Simulation summary

Ga<sub>3</sub>O<sub>7</sub>P (R3m, No. 160), neutral Li in an interstitial position, 33-atom supercell, elemental reference states | SevenNet-l3i5 (machine-learned potential) | E<sub>f</sub>: -0.55 eV
Sc3Ta3AlGaN2 (Amm2) | LDA | near-Fermi-level density of states (DOS, window half-width ≈ 0.4 eV): 0.540 states/eV per atom